Calculated properties

Ga2InC2 (I4/mmm) / DFT-PBEsol / crystal density 6.975 g cm⁻³ / mean nearest-neighbour distance 2.199 Å / lattice constant a 3.039 Å / lattice parameter c 14.35 Å / average of the 2 shortest interatomic distances from the In site 2.358 Å
YIn3O6 (R3) / DFT-PBE / crystal density 6.442 g cm⁻³ / mean nearest-neighbour distance 2.166 Å / lattice constant a 5.628 Å / lattice parameter c 14.93 Å / average of the 6 shortest interatomic distances from the In site 2.228 Å
titania (TiO2) (P3_121) / DFT-PBEsol / crystal density 2.245 g cm⁻³ / mean nearest-neighbour distance 1.808 Å / lattice constant a 5.712 Å / lattice parameter c 6.273 Å / average of the 4 shortest interatomic distances from the Ti site 1.808 Å; vs observed: TiO2 (phase not stated): density 4.25 g/cm³ (theoretical density)
InGaAs2 (Pmmn) / DFT-PBEsol / crystal density 5.672 g cm⁻³ / mean nearest-neighbour distance 2.541 Å / lattice constant a 4.245 Å / unit-cell parameter b 5.618 Å / lattice parameter c 8.211 Å / average of the 3 shortest interatomic distances from the As site 2.602 Å